When the Si atom jump along Si(0)–Si(2+)–O (entry 71, d(Si–Si) = 2.41 Å, θ(Si–O–Si) = 148°) in Si(111)/SiO₂ interface model A at a strain of +5.0% is calculated with PET-MAD (a learned potential), the formation energy relative to the atom in crystalline Si is 2.19 eV and the migration barrier is 0.981 eV.